DFT results

an optimally tuned hybrid (PBE-based) predicts that Ba3Lu4O9 (R3) has a tuned short-range Hartree–Fock exchange fraction of 25.7 % and a spread of the Wannier function used for tuning of 1.66 Å².
r²SCAN+rVV10 predicts that the (40-1) surface of In4Se3S2 (C2/m) has a specific surface energy of 0.41 J m⁻².
DFT (r2SCAN) gives a (10-10)-oriented Be surface (P6_3/mmc) a work function φ of 4.52 eV. As measured, Be (P63/mmc) has a work function of 4.98 eV (thermionic).
DFT (r2SCAN) predicts that Ta6Nb3Mo (P2_1/m) has a B0 of 199 GPa.
DFT (r2SCAN) predicts that forsterite (Mg2SiO4) (Pnma) has a theoretical density of 3.23 g/cm^3, a decomposition energy ΔEd (compound minus competing phases) of -28 meV/atom and a cohesive energy of 5.86 eV/atom. As measured, it has a density of 3.2 g/cm³ (forsterite).
band alignment in G0W0 (on r²SCAN's bands) predicts that a (0001)-oriented Ge3As2Te6 surface (R-3m) has an E_vac − E_VBM at the G0W0 level of 4.80 eV and a one-shot GW electron affinity at the most stable facet of 4.59 eV.
DFT (r2SCAN) gives Ba24Cr7WO48 (Cm) a ΔEf of -2.66 eV/atom.
DFT (r2SCAN) gives a (20-1)-oriented La3Pd4Ga7 surface (C2/m) a specific surface energy of 1.04 J m⁻².
DFT (r2SCAN) predicts that a (30-2)-oriented Sc5C surface (C2/m) has a specific surface energy of 1.27 J m⁻².
r²SCAN+rVV10 predicts that Li3Y5S8 (R-3m) has a net magnetic moment μ of 0.00 μB per atom.
r²SCAN+U gives a neutral O vacancy in BaNpO4 (Pbcm) (O-rich) an E_form of 3.31 eV.
r²SCAN+rVV10 predicts that Sc5Tl4 (P6_3/mcm) has a ΔEf of -0.39 eV/atom.